Calculated properties

| compound | symmetry | case | functional | remark | result |
|---|---|---|---|---|---|
| interstitial H near the interface of Hf0.5Zr0.5O2/SiO2 on Si(001) | - | 1.7 Å into the amorphous SiO2 from interface 2, the first interface of SiO2 with Hf0.5Zr0.5O2, bonded to 1 O at charge +1, bonded to 2 Hf at charge -1 | HISS | one site in one model; one charge is only metastable; its depth differs with its charge; the same calculation in HSE06 missed its lab check | trap energy E_T − E_V for the 0/-1 transition, referenced to the Si valence band -1.58 eV |
| uncovered (110) surface of SnO2 with the rutile structure | - | ordered monolayer of the carboxylic acid C5H10O2 (R-COOH → RCOO* + H*, R = butyl, H* on a surface anion), 3.11 molecules per nm², 2 per cell | BEEF-vdW on rev-vdW-DF2 geometries | not checked against measurements; sensitive to the slab's thickness | reaction energy per molecule relative to the uncoated surface and gas-phase molecules (negative = favorable) -2.27 eV |
| otherwise clean InP(111)A-2×2 | - | reaction H* → H(g) (desorption of a radical) at a surface In atom, a neighbouring P bears nothing, 1.80 nm² cell | RPBE//r2SCAN+rVV10 | not checked against measurements | desorption energy, ΔE_des 1.37 eV |
| a-In-Ga-O (cation ratio In:Ga = 3:1) | - | In atom (bonded to 5 O; to 6 O without the defect; 2.59 Å from the defect) at an O vacancy (charge 0; the missing O was bonded to 4 In; nearest metals In at 1.7 Å, In at 2.3 Å, In at 2.6 Å, In at 2.7 Å and Ga at 2.9 Å) | r²SCAN | such values missed their lab check, which had only other elements; a learned potential made the glass; it may ionize in a larger cell | ¹¹⁵In C_Q 172 MHz; EFG asymmetry parameter η 0.25 |
| Ti (titanium) | No. 194 | freestanding (0001) thin film (t = 1.86 nm), 8 atomic layers | r²SCAN | magnetic here, unlike the bulk, perhaps spuriously | relaxed d_1,2 (top layer = 1) 2.202 Å; relaxed d_2,3 (top layer = 1) 2.407 Å; relaxed d_3,4 (top layer = 1) 2.295 Å |
| ordered In0.5Al0.5P | No. 115 | point defect Cd_In, with the pure elements as reservoirs | HSE | not checked against measurements | formation energy with the Fermi level at midgap 0.59 eV; ground-state defect charge for E_F − E_V = E_g/2 -1 e; formation energy E_f of the defect with charge 0 for a Fermi level at the top of the valence band 1.45 eV; formation energy E_f of the defect with charge -1 for a Fermi level at the top of the valence band 1.72 eV |
| surface reaction O3_ads → O2_ads + O_ads on Ir(111) with 5.8 × 10¹⁴ cm⁻² of preadsorbed O | - | 1.03 nm² cell | harmonic transition-state theory on optB88-vdW//rev-vdW-DF2 | the same calculation in rev-vdW-DF2 missed its lab check on clean surfaces' barriers; any barrier to entering the layer is left out; no saddle was found on the path | log10 of the reactive sticking coefficient at 300 °C, neglecting site blocking by the layer 0.0 |
| reaction Ni(tmeda)Cl2* + Al(CH3)2* → Ni(tmeda)Cl* + Al(CH3)2Cl* on Ni(111) | - | tmeda: tetramethylethylenediamine | optB88-vdW//rev-vdW-DF2 | this method puts whole depositions too far uphill; a bond is so stretched that an adsorbate may be little more than its pieces; a pose with a barely broken bond is lower | energy change of the surface reaction, each species adsorbed on its own -0.88 eV |
| clean Ta(110) | - | surface Ta atom (bonded to 10 Ta, and to Si and I of the adsorbate; 0.1 Å above the adsorbate-free surface's top heavy atom) beside reacted SiH2I2 (split into SiH (on Ta), H (on Ta) and 2 × I (on Ta)), coverage 0.81 per nm² | r2SCAN ΔSCF on r2SCAN+rVV10 geometries | its lab check passed, but had no case like this; other products may be lower | Ta 4f7/2 core-level binding energy (CLBE, Fermi-level reference, aligned to one measured peak) 22.19 eV; tantalum 4f7/2 core-electron binding energy shift (ΔCEBE) from the same level in the substrate 0.63 eV; initial-state Ta 4f7/2 chemical shift referenced to the substrate signal 0.72 eV; screening component of the substrate-referenced tantalum 4f7/2 binding-energy shift -0.09 eV |
| CH3 adsorbed on Al-terminated RuAl(100) precovered with 1.9 chd per nm² | - | 1.61 nm² cell, chd: 1,3-cyclohexadiene | rev-vdW-DF2 | - | sum of net atomic Bader charges over the adsorbate -0.79 e; work-function difference between the surface with and without the adsorbate 0.15 eV; highest unscaled harmonic adsorbate frequency ω_max 2962 cm^-1 |
| amorphous InGaZnO4 (cooled at 3 K/ps) | - | O atom (bonded to 2 In and 1 Zn; 2.71 Å from the defect) at an O vacancy holding one H (charge -1; as H on metal; the missing O was bonded to 2 Ga and 2 Zn; nearest metals Ga at 1.6 Å, Zn at 1.7 Å, Zn at 2.0 Å, Ga at 2.5 Å and Zn at 3.4 Å) | LAK on r2SCAN geometries | such values missed their lab check; a learned potential made the glass; it may ionize in a larger cell; metals trap two of the electrons, and in HSE06 such forms are almost never as stable as charge +1; the sign means little, as η is near 1 | ¹⁷O quadrupolar coupling constant C_Q 4.29 MHz |
| gas-phase protolysis MoH2Cp2 + CH3CH(CH3)OH → MoH(CH3CH(CH3)O)Cp2 + H2 | - | - | PW6B95-D3(BJ)//ωB97X-D3(BJ) | the same calculation in ωB97M-V missed its lab check on transition metals' reaction enthalpies | ΔH_rxn at 298 K 23.2 kJ mol⁻¹ |
| m-phase HfO2 (P21/c) containing magnesium at 3.12% and molybdenum at 3.12% of all cations | - | stress-free, one quasi-random Hf30MgMoO64 cell | r²SCAN | - | direction-averaged clamped-strain static permittivity 18.4; smallest principal component of the clamped static dielectric tensor 15.0; intermediate principal value of the clamped static dielectric tensor 19.2; largest principal static dielectric constant at fixed strain 21.1 |
| amorphous In-Ga-Zn oxide (In:Ga:Zn = 1:1:4) | - | Zn atom (bonded to 4 O; 3.40 Å from the defect) at an O vacancy (charge +2; the missing O was bonded to 1 In and 2 Zn; nearest metals Zn at 1.9 Å, Zn at 2.2 Å, Zn at 2.6 Å, In at 3.0 Å and In at 3.4 Å) | HSE06 on r2SCAN geometries | such values missed their lab check; a learned potential made the glass; the sign means little, as η is near 1 | zinc-67 quadrupolar coupling C_Q -16.6 MHz |
| reactant complex of the gas-phase abstraction Rh(C2H4)2(acac) + Cl → Rh(CH3C(O)CHC(CH2)O)(C2H4)2 + HCl | - | doublet; acac: acetylacetonate | r2SCAN-D4//ωB97X-D3(BJ) | not checked against measurements | enthalpy at 298 K with respect to the infinitely separated reactants -193.5 kJ mol⁻¹ |
| gaseous Me2SO2 | - | name: dimethyl sulfone | binary-encounter-Bethe (BEB) theory on G0W0 levels//ωB97X-D3(BJ) | not checked against measurements | total electron ionization cross section at 100 eV 11.7 Å²; total electron ionization cross section at 200 eV 9.69 Å²; total electron ionization cross section at 500 eV 5.85 Å²; total electron ionization cross section at 1000 eV 3.59 Å² |